First-principles data

Crystal & Case & Functional & Remark & Transition-state energy referenced to the reactants at infinite separation [eV] & E$_{TS}$ − E$_{IS}$, with the adsorbed state as initial state (IS) [eV] & E$_{TS}$(inhibited) − E$_{TS}$(uninhibited), each at its best site [eV] & E(adsorbed products) − E(separated reactants) [eV] & net reaction energy with reactants and products at infinite separation [eV] \\
\hline
a-SiO$_2$ with an OH site density of 4.1 sites/nm² & reaction O-H* + MoO2Br2 → O-MoO2Br* + HBr at a full inhibitor layer of acetic acid (bound by AcOH + OH* → C2H3O2* + H2O; 3.4 per nm²), less one molecule per cell,, 1.45 nm² cell & r2SCAN+rVV10 & not checked against measurements; one patch of a glass that a learned potential made; the slab has a lower form & 0.06 & 0.90 & 0.11 & -0.26 & 0.13 \\